DFT results

The (101) surface plane of intermetallic NbV$_{4}$Mn$_{5}$ [P4/mmm, No. 123] (8.5 Å film) was studied in SevenNet-l3i5 (machine-learned potential), where its specific surface energy equals 2.94 J/m².
ordered WS$_{1.5}$Te$_{0.5}$ [P2/m, No. 10] was studied in HISS, where its calculated E$_{g}$ equals 1.33 eV.
YScTaNbO$_{8}$ [P2, No. 3] was studied in DFT-PBEsol, where its average volume per atom equals 12.0 Å³ per atom.
Within hybrid DFT (HSE06), the (11$\bar{2}$0) surface plane of Mg$_{2}$Zn$_{3}$STe$_{4}$ [R3m, No. 160] (4.3 Å film) is found to have an electron affinity of 2.68 eV.
Within DFT (LDA), the (001) surface plane of intermetallic MgAgBi [P4/nmm, No. 129] (6.9 Å film) (remark: doubtful: it includes the strain energy of another functional's geometry) is found to have a specific surface energy of 0.44 J/m².
Pd$_{5}$PtGe$_{3}$ (palladium platinum germanide) [Amm2, No. 38] was studied in PET-OMat-S (machine-learned potential), where its transverse wave speed c$_{T}$ in a polycrystalline solid equals 1.801 km/s and its θ$_{D}$ from elastic constants equals 242.8 K.
Within DFT-PBEsol, the (110) surface plane of intermetallic Fe$_{2}$IrAl$_{3}$ [P4/mmm, No. 123] (4.1 Å film) is found to have a net magnetic moment μ of 0.72 μB per atom.
Cd$_{2}$Ga$_{8}$Sb$_{8}$TeS [Pm, No. 6] was studied in SG4, where its ΔE$_{mix}$ vs. R3m CdGa$_{4}$Sb$_{4}$S and R3m CdGa$_{4}$Sb$_{4}$Te equals -0.835 meV/atom.
A (100) film of Mg2TaN3 (about 10 Å thick ({11-20} on the underlying hexagonal axes), with Ca for the outermost Mg) was studied in hybrid DFT (HSE06), where its VBM depth below vacuum equals 3.47 eV.
Within hybrid DFT (HSE06), the neutral v$_{Ge}$ defect in La$_{3}$Pt$_{3}$Ge (lanthanum platinum germanide) [P$\bar{1}$, No. 2] (28-atom cell) is found to have an electronic DOS in a window of about ±0.4 eV centered on the Fermi energy of 0.586 states/eV per atom.
Within DFT (LDA), intermetallic AuCu [I4$_{1}$/amd, No. 141] is found to have an electronic DOS in a window of about ±0.2 eV centered on the Fermi energy of 0.287 states/eV per atom and a Fermi velocity averaged over the Fermi surface of 11.20 10⁵ m/s.
Within DFT (r2SCAN), Ag$_{4}$CuAuN$_{2}$Te$_{8}$ [P$\bar{4}$, No. 81] is found to have a density ρ of 6.901 g cm⁻³, a mean distance to the closest neighbouring atom of 2.423 Å, an a-axis length of 6.313 Å, a lattice constant c of 10.51 Å, an average distance d$_{avg}$ from Cu to the 4 nearest atoms of 2.527 Å and an average distance d$_{avg}$ from Au to the 4 nearest atoms of 2.682 Å.
Within HSE06+D3(BJ), WTe2 [Pnma] (remark: doubtful: the cell's symmetry or starting geometry may have kept it from a lower structure) is found to have an average volume per atom of 23.8 Å³ per atom.
Ag$_{3}$GaBi$_{3}$S$_{8}$ (silver gallium bismuth sulfide) [R$\bar{3}$m, No. 166] was studied in hybrid DFT (HSE06), where its electronic DOS in a window of about ±0.4 eV centered on the Fermi energy equals 0.230 states/eV per atom.
Cl substituting for O (next to 1 Co, 1 Cu and 2 Ni) in CuCoNiO4 [Imma] (1 in 16) was studied in DFT (LDA), where its total spin moment per cell equals 0.955 μ_B and its maximum spin magnetic moment on a single atom equals 0.402 μ_B.
PdGaO$_{2}$ (palladium gallium oxide) [P6$_{3}$/mmc, No. 194] was studied in SevenNet-0 (machine-learned potential), where its Voigt–Reuss–Hill shear modulus equals 61.95 GPa, its Young's modulus E in the Hill approximation equals 165.7 GPa, its single-crystal elastic constant C11 equals 235.5 GPa, its single-crystal elastic constant C12 equals 112.5 GPa, its single-crystal elastic constant C13 equals 106.5 GPa and its single-crystal elastic constant C33 equals 470.2 GPa.